{"formula": "amorphous InGaZnO4", "case": "Ga atom (bonded to 4 O; 3.47 Å from the defect) at interstitial H (charge -1; as H on metal; nearest metals Zn at 1.6 Å, In at 2.1 Å, Zn at 2.8 Å, In at 3.0 Å and Ga at 3.3 Å)", "xc": "HSE06 on r²SCAN geometries", "remark": "such values missed their lab check; a learned potential made the glass; usually not the lowest form at this charge", "⁷¹Ga quadrupole coupling C_Q (eQV_zz/h) [MHz]": -9.9}
{"formula": "amorphous Ga2O3", "case": "Ga atom (bonded to 4 O; 3.09 Å from the defect) at an O vacancy holding one H (charge +1; as H on metal; the missing O was bonded to 3 Ga; nearest metals Ga at 1.8 Å, Ga at 1.8 Å, Ga at 2.6 Å, Ga at 3.1 Å and Ga at 3.4 Å)", "xc": "LAK on r²SCAN geometries", "remark": "such values missed their lab check; a learned potential made the glass", "⁷¹Ga quadrupole coupling C_Q (eQV_zz/h) [MHz]": -13.1}